First-principles data

compound & symmetry & system & method & remark & initial-state Ge 2p core-level binding energy shift relative to the pristine crystal for an atom 4.7 Å from the defect center (higher value of 2 inequivalent site types at that distance) [eV] \\
\hline
diamond-cubic Ge & Fd-3m & Y on Ge's site, at the measured lattice, charge -1 & r2SCAN & such values missed their lab check; one k-point can split like atoms by about 0.3 eV & -0.08 \\